Calculated properties

Compound  Symmetry  System  Method  Remark  Result
SiH<sub>3</sub>(NiPr<sub>2</sub>)/bixbyite-In<sub>2</sub>O<sub>3</sub>(111) (clean surface)  -  coverage 0.56 per nm², intact  ωB97M-V//r2SCAN+rVV10  not checked against measurements; at best metastable, as a reacted form is lower in r2SCAN+rVV10  adsorption energy (negative if bound) -1.23 eV
θ-Al<sub>2</sub>O<sub>3</sub>  -  complex formed by a nitrogen-on-oxygen substitution and an interstitial hydrogen atom, charge -1, spin 1/2, on the O site with 3 Al at a mean 1.83 Å, about Cs symmetry, nucleus: H with 1 N at 1.09 Å, part of the defect and with the most spin  HSE  this charge is never the stable one  isotropic ¹H hyperfine coupling a -1.16 MHz; axial ¹H hyperfine coupling b (A∥ = a + 2b) 33.8 MHz; net spin on the atom (in its Voronoi cell) 0.268 electrons; net s spin on the atom (in its PAW sphere) 0.002 electrons; net p spin on the atom (in its PAW sphere) 0.022 electrons
cubic AlAs  -  complex formed by a carbon-on-arsenic substitution and a silicon-on-aluminum substitution, charge 0, atom: C with 1 Si at 1.90 Å and 3 Al at 2.08 Å, part of the defect  r2SCAN ΔSCF  such values missed their lab check; one k-point can split like atoms by about 0.3 eV  core-level C 1s binding-energy shift (relative to C on As's site at charge -1) 0.99 eV; initial-state part of the C 1s shift (relative to C on As's site at charge -1) 1.01 eV; final-state (screening) part of the C 1s shift (relative to C on As's site at charge -1) -0.02 eV
reaction CH2C* → CH2* + C* on D023-ZrAl3(110)  -  -  non-spin-polarized r2SCAN+rVV10//rev-vdW-DF2  the same calculation in rev-vdW-DF2 missed its lab check; these minima needn't be the lowest  forward barrier from the local minimum just before the transition state 1.220 eV; reverse barrier from the local minimum just after the transition state 1.340 eV
NbAs  I4<sub>1</sub>md  free-standing 1.81 nm thick (112) film, 16 atomic layers, unlike faces with the top one Nb-terminated  PBEsol on rescaled r2SCAN geometries  functionals differ widely on its moments  density of states at the Fermi level 0.421 states/(eV atom)
O-vacancy defect near the interface between HfO<sub>2</sub> and GaAs(110)  -  5.4 Å into the amorphous HfO2 from interface 1, the upper (110) face of GaAs against HfO2, at a site bonded to 3 Hf  TASK  one site in one model; shallow levels aren't counted; a lower structure may be missing  stable charge with the Fermi level at the VBM of GaAs 2 e; stable charge with the Fermi level at the CBM of GaAs 0.00 e
tetragonal MoSi<sub>2</sub>(110) ∥ 3C-SiC(111) (Si-terminated) coincidence interface with Ru on an Si site  -  one solute atom per 0.71 nm², matched at 4:9 surface cells, rotated by 0.1°, SiC strained by -2% and -2.3%  RPBE  the same calculation in r2SCAN missed its lab check; an idealized interface, with no sites tried inside the SiC; includes a transfer of charge that parted faces wouldn't have  Rice-Wang change in the work of separation per solute atom (negative if embrittling) (solute on the SiC fracture surface) 0.56 eV
amorphous InGaZnO<sub>4</sub> surface carrying 6.9 × 10¹⁴ OH/cm²  -  band of the rock of CH3 bonded to Ga (mixed with the Ga-O stretch of OH bonded to Ga; the lower in wavenumber of 2 such; 2 modes per cell) at the reacting site before the step O-GaMe2* + H2O → O-GaMe(OH)* + CH4 (earlier: GaMe3 binds at O-H and loses Me as CH4), 1.2 nm² cell  r2SCAN+rVV10  one small patch, and a learned potential made the glass  share of the named motion in the band 74 %
monoclinic ZrO<sub>2</sub>  -  manganese-on-zirconium substitution, charge 0, spin 3/2, about C1 symmetry  DD-PBE0 on HSE06 geometries  -  net spin on all the Mn atoms 3.03 electrons; net spin on all the O atoms -0.06 electrons; net spin on all the Zr atoms 0.03 electrons
wurtzite AlN  -  complex formed by a boron-on-aluminum substitution and a magnesium-on-aluminum substitution, charge +1, spin 1, about Cs symmetry, nucleus: Al with 4 N at 1.86 to 1.90 Å, 1.9 Å from the atom with the most spin, mean of 2 alike  DD-PBE0 on HSE06 geometries  the isotropic part lacks core polarization  isotropic ²⁷Al hyperfine coupling a -13.5 MHz; axial ²⁷Al hyperfine coupling b (A∥ = a + 2b) 0.69 MHz
SiH(OH)<sub>2</sub>-SiH<sub>3</sub> + ClO⁻ reaction in water (Si–Si bond oxidation, silicon cluster model)  -  3 further explicit waters, etchant at 1 mol/L, multistep oxidation  ωB97M-V/C-PCM//B3LYP-D4  this method missed its lab check; the change with temperature is unreliable; only the oxidant's O transfer was searched, and its Cl transfer may be much faster  log10 of the Eyring rate per bond in s⁻¹ (80 °C, 1 mol/L of etchant) 6.3
bare wurtzite ZnO(10-10)  -  reaction AlMe2* → AlMe* + Me* (further dissociation; following AlMe3 → AlMe2* + Me*; the grafted Al is bonded to two O and one Zn of the surface), 1.34 nm² cell  transition-state theory on rev-vdW-DF2//r2SCAN+rVV10  not checked against measurements  log10 of the rate constant of crossing the barrier in s⁻¹ (100 °C) 9.2; log10 of the rate constant of crossing the barrier in s⁻¹ (200 °C) 10.2; log10 of the rate constant of crossing the barrier in s⁻¹ (300 °C) 10.9; log10 of the rate constant of crossing the barrier in s⁻¹ (400 °C) 11.4
reaction Rh(Cp)* + O* → Rh(cyclo[CCHCHCHCH])* + OH* on Rh(100)  -  -  optB88-vdW//rev-vdW-DF2  this method puts whole depositions too far uphill; an adsorbate's ring lies on the surface, and has nearly left its metal  reaction energy (each species adsorbed separately) -0.02 eV
amorphous GaZnO_x (Ga/Zn = 1/5)  -  O atom (bonded to 4 Zn; 3.20 Å from the defect) at an O vacancy (charge +2; the missing O was bonded to 1 Ga and 3 Zn; nearest metals Zn at 2.0 Å, Zn at 2.4 Å, Zn at 2.6 Å, Ga at 2.6 Å and Zn at 3.0 Å)  HSE06 on r2SCAN geometries  such values missed their lab check; a learned potential made the glass  quadrupole coupling C_Q of ¹⁷O 2.38 MHz
a-ZrF<sub>4</sub>  -  reaction Zr* + 4 F* + pyridine(g) → Zr vacancy + ZrF4(py)(g) (py = pyridine) at a top Zr atom (originally bonded to 6 F), 1.39 nm² cell  r2SCAN+rVV10  not checked against measurements; one site of one small amorphous model  overall reaction energy per atom removed 1.84 eV
C-for-O substitution with extra H near the interface of a-SiO<sub>2</sub> capping a-InGaZnO<sub>4</sub> (model 2)  -  1.9 Å into the amorphous InGaZnO4 from interface 1  r²SCAN  one site in one model; shallow levels aren't counted; the passivant doesn't stay bonded at the defect; includes a wider rearrangement of the stack; its depth differs with its charge  stable charge across the gap of amorphous InGaZnO4 7 e
amorphous In-Ga-Zn-O (In:Ga:Zn = 1:4:1)  -  O atom (neighbours Ga at 1.85 Å (which has 4 O), Ga at 1.87 Å (4 O), Ga at 1.91 Å (5 O); 2.41 Å from the defect) at an O vacancy (charge +2; the missing O was bonded to 1 In and 3 Ga; nearest metals Ga at 2.1 Å, Ga at 2.2 Å, Ga at 2.3 Å, In at 2.5 Å and Ga at 3.1 Å)  LAK on r2SCAN geometries  such values missed their lab check; a learned potential made the glass; includes a lasting rearrangement of the glass  quadrupole coupling C_Q of ¹⁷O 5.28 MHz; field-gradient asymmetry η 0.20
thermal NiCl<sub>2</sub>–SiH<sub>4</sub> ALD of NiSi onto a NiSi(010) slab terminated by both Ni and Si (axes b < a < c)  -  doses: 10 Pa for 2 s then 100 Pa for 10 s, with 5 s purges  a mean-field microkinetic model on RPBE//rev-vdW-DF2 (worse than guessing on published processes)  this model missed its lab check; growth may be false or begin too cold, as the functionals may put it too far downhill; growth from the precursor alone may be false; some by-products' volatility is assumed; saturation is unsure, as dense layers rebuild the surface; a dose's limit may be the assumed depth at some temperatures; near this end, the deposit may be partly another silicide or the metal  lowest temperature of the ALD window (scanned from 50 to 400 °C) 75 °C; highest temperature of the ALD window (scanned from 50 to 400 °C) 150 °C
the reaction Ir(cyclo[C(CH2)CHCHCHCH])(cod)* → Ir(cod)* + cyclo[C(CH2)CHCHCHCH]* on Ir(111)  -  cod: 1,5-cyclooctadiene  harmonic transition-state theory on r2SCAN+rVV10//rev-vdW-DF2  the same calculation in rev-vdW-DF2 missed its lab check on barriers; an adsorbate's ring lies on the surface, and has nearly left its metal  log10 of the forward rate constant in s⁻¹ (200 °C) 8.5; log10 of the forward rate constant in s⁻¹ (300 °C) 9.4; log10 of the forward rate constant in s⁻¹ (400 °C) 10.0
Ta(110) with a terrace F coverage of 7.3 nm⁻²  -  etch step *TaO + *F → TaOF(g) (the Ta is an adatom, and takes F from the terrace), 1.23 nm² cell  r2SCAN+rVV10  -  Bader charge of the reacting F atom at the transition state -0.77 e
α-cristobalite SiO<sub>2</sub>(101) with a single-silanol surface concentration of 4.9 × 10¹⁴ cm⁻²  -  reaction O-H* + LaCp3 → O-La(C5H5)2* + CpH (first ligand exchange), 1.63 nm² cell  rev-vdW-DF2//r2SCAN+rVV10  not checked against measurements  adsorption energy before reaction (negative if bound) -1.46 eV; reaction energy (from the separated reactants to the separated products) -0.28 eV; reaction energy (from the separated reactants to the separated products, at the best site found) -0.93 eV; reaction energy (from the separated reactants to the adsorbed products, before desorption) -1.24 eV; desorption energy of the gaseous product 0.96 eV
amorphous In-Zn oxide (In:Zn = 5:1)  -  O atom (bonded to 4 In; 3.49 Å from the defect) at an O vacancy holding one H (charge +1; as H on metal; the missing O was bonded to 3 In; nearest metals In at 2.0 Å, In at 2.3 Å, In at 2.3 Å, Zn at 3.0 Å and In at 3.4 Å)  LAK on r2SCAN geometries  such values missed their lab check; a learned potential made the glass  quadrupole coupling C_Q of ¹⁷O 2.47 MHz
amorphous In-Zn oxide (In:Zn = 2:1)  -  O atom (of those within 4 Å) whose 1s level changes most at an O vacancy (charge +2)  HSE06 on r2SCAN geometries  such values missed their lab check; a learned potential made the glass; some sites aren't minima in HSE06; some sites include a lasting rearrangement of the glass  size of the quadrupole coupling C_Q of ¹⁷O (mean over the 4 sites where it's bonded to 3 In) 4.46 MHz; size of the quadrupole coupling C_Q of ¹⁷O (mean over the 9 sites where it's bonded to 3 In and 1 Zn) 2.50 MHz; size of the quadrupole coupling C_Q of ¹⁷O (mean over the 12 sites where it's bonded to 4 In) 2.89 MHz
reaction Si2H6* → 2 SiH3* on Si-terminated CoSi2(111) precovered with 1.3 iPr-amd per nm²  -  1.49 nm² cell, iPr-amd: N,N'-diisopropylacetamidinate  RPBE//rev-vdW-DF2  the clean surface's cell may differ in width  energy of the transition state less that on the clean surface, both relative to the gas 1.17 eV
β-Si3N4(0001) with 6.0 NH2 and 6.0 NH per nm²  -  etch step (*N)2(*NH)Sn(NH2) + HF(g) → (*N)2(*NH)SnF + NH3(g) (HF replacing NH2; Sn in place of the reacting Si atom), 1.50 nm² cell  transition-state theory on HSE06-D3(BJ)//r2SCAN+rVV10 with a ωB97M-V cluster correction  r2SCAN+rVV10 missed its lab check on barriers  log10 of the rate of crossing the barrier in s⁻¹ (from the gas at 1 Torr, per free site, 600 °C) 4.8; log10 of the rate constant of crossing the barrier in s⁻¹ (from the adsorbed state, 25 °C) 7.4; log10 of the rate constant of crossing the barrier in s⁻¹ (from the adsorbed state, 250 °C) 9.6; log10 of the rate constant of crossing the barrier in s⁻¹ (from the adsorbed state, 600 °C) 10.8
slab of hexagonal wurtzite Zn<sub>0.67</sub>Mg<sub>0.33</sub>O(0001) in contact on both sides with the Ti-terminated surface of short-circuited TiB<sub>2</sub>(0001) electrodes  -  8 cation planes thick, ordered alloy with zigzag chains of the rarer cation, AlB2-type TiB2 strained to fit the film, single domain  LDA on r2SCAN+rVV10 geometries  the same calculation in HSE06 missed its lab check; the electrode is strained by up to 7.3%; an interface reacted; carriers spilled into the film in r2SCAN+rVV10, so barriers and fields reflect a pinned band edge, not the interface  electron barrier (interface that the polarization points away from) -1.20 eV; electron barrier (interface that the polarization points toward) 0.14 eV; hole barrier (interface that the polarization points away from) 2.83 eV; hole barrier (interface that the polarization points toward) 1.49 eV
amorphous In-Ga-Zn oxide (In:Ga:Zn = 5:1:6)  -  Zn atom (bonded to 5 O; 3.81 Å from the defect) at an O vacancy holding one H (charge +1; as H on metal; the missing O was bonded to 3 In; nearest metals In at 2.1 Å, In at 2.3 Å, In at 2.5 Å, Zn at 3.4 Å and In at 3.5 Å)  LAK on r2SCAN geometries  such values missed their lab check; a learned potential made the glass  quadrupole coupling C_Q of ⁶⁷Zn -24.7 MHz
wurtzite GaN  -  complex formed by a lithium-on-gallium substitution and a scandium-on-gallium substitution, charge -1, spin 1/2, about C1 symmetry, nucleus: N with 3 Ga at 1.94 to 1.95 Å and 1 Li at 2.36 Å, with the most spin  HSE  -  isotropic ¹⁴N hyperfine coupling a 29.1 MHz; axial ¹⁴N hyperfine coupling b (A∥ = a + 2b) 36.5 MHz; quadrupole coupling eQVzz/h of ¹⁴N 4.34 MHz; field-gradient asymmetry η 0.03; net spin on the atom (in its Voronoi cell) 0.788 electrons; net s spin on the atom (in its PAW sphere) 0.020 electrons
amorphous Ga-Zn oxide (Ga:Zn = 1:1)  -  Ga atom (bonded to 4 O at 1.83 to 1.88 Å) (the 2nd highest in coupling of 3 such), defect-free, quenched sample 6  r²SCAN  such values missed their lab check; a learned potential made the glass  quadrupole coupling C_Q of ⁷¹Ga -11.1 MHz; field-gradient asymmetry η 0.84
2-atom Pt cluster on the clean buckled-dimer Si(100)-p(2×2) surface  -  lowest form found, including any reaction with the surface  r2SCAN+rVV10  this method missed its lab check; an atom lies within the surface; it reacts with the surface, and a lower structure may well be missing  binding energy per atom against isolated adatoms (positive if bound) 0.67 eV; energy per atom relative to the bulk metal -0.28 eV
rutile GeO<sub>2</sub>  -  interstitial sulfur (S<sub>i</sub>) diffusion, path: the lowest for long-range travel along one line, charge 0  HSE  a rival form or path lies close; not checked against measurements  lowest principal value of the saddle's elastic dipole less the ground state's orientation average (positive if it expands the crystal) -8.2 eV; middle principal value of the saddle's elastic dipole less the ground state's orientation average (positive if it expands the crystal) -2.8 eV; highest principal value of the saddle's elastic dipole less the ground state's orientation average (positive if it expands the crystal) 8.8 eV
cubic Y<sub>2</sub>O<sub>3</sub>  Ia-3  antimony-on-yttrium substitution, charge +1, spin 1/2, on the Y site with 6 O at a mean 2.28 Å, about C3 symmetry, nucleus: O with 1 Sb at 2.22 Å and 3 Y at 2.29 to 2.35 Å, 2.22 Å from the atom with the most spin, mean of 3 alike  r2SCAN on HSE06 geometries  this charge is never the stable one  quadrupole coupling eQVzz/h of ¹⁷O -4.01 MHz; net spin on the atom (in its Voronoi cell) 0.117 electrons